Computed values

[PBE0] RbKMgSnTe4 [I222, No. 23]: theoretical E_gap = 2.47 eV
[PBEsol] VGaF3 [Pm-3m]: net magnetization = 0.00 μB/atom
[optB86b-vdW] Cu2MnSiSe4 [I-42m]: largest on-site spin moment = 4.109 μ_B
[HSE06@PBE] LaSn2BiO6 [R-3, No. 148], +0.5% uniaxial strain along [11-20]: theoretical direct gap Eg,dir = 2.383 eV
[LDA] FePtPd3Ir3 [Pmm2], spins parallel: density of states N(E) averaged over approximately EF ± 0.4 eV = 1.195 states/eV per atom, electron spin polarization in an energy window around EF = 0.53 %, largest on-site spin moment = 2.494 μ_B
[PBEsol] AgInZnSiTe4 [I-4, No. 82]: ΔHf = -0.02 eV atom⁻¹
[r2SCAN] BaAuSn3 [I4mm, No. 107], -3% biaxial strain in the (001) plane, other dimensions held: average nearest-neighbour interatomic distance = 2.901 Å, smallest first-neighbour distance of barium = 3.646 Å, distance from Ba to its farthest first-shell neighbor = 4.466 Å
[HSE06] CsRb3Gd4S8 [R-3m, No. 166], on the lattice of CsRb3Gd4Se8: net magnetization = 1.75 μB/atom
[LDA] RbZn4As3 [P4/mmm, No. 123], +1% biaxial strain in the (001) plane: total energy per atom referenced to zero strain = 0.960 meV/atom, avg. in-plane stress (+ = tension) = 0.900 GPa
[HSE06] La3In4Ge2 [C2/m]: softest optical mode frequency at q = 0 (negative if unstable) = 45.95 cm-1
[PBEsol] In3Al2Ga2N2As5 [Cm, No. 8]: ΔHf = -0.24 eV atom⁻¹
[HSE06] Cu3VSSe3 [R3m, No. 160]: theoretical direct gap Eg,dir = 2.149 eV, GH = 20.96 GPa, Young's modulus (Voigt–Reuss–Hill average) = 52.29 GPa, C11 = 61.50 GPa, C12 = 19.18 GPa, C13 = 23.19 GPa
[evGW0@r²SCAN] Ga5H9 [I4mm, No. 107], at 1 GPa: theoretical E_gap = 4.28 eV
[HSE12] perovskite lutetium nickelate [Pnma, No. 62]: net magnetization = 0.20 μB/atom
[vdW-DF-C09] C10HgMn2O10 [P-1, No. 2]: theoretical direct gap Eg,dir = 3.099 eV
[PBEsol] LaMnSiN [P4/nmm, No. 129], -3.6% uniaxial strain along [001], other dimensions held: density of states N(E) averaged over approximately EF ± 0.2 eV = 0.400 states/eV per atom, electron spin polarization in an energy window around EF = 21.35 %, largest on-site spin moment = 1.366 μ_B, E_MAE (easy axis > 0) = 0.023 meV/atom, MAE density (easy axis if positive) = 0.246 MJ/m³, orbital moment m_orb of the most strongly magnetic element = 0.026 μ_B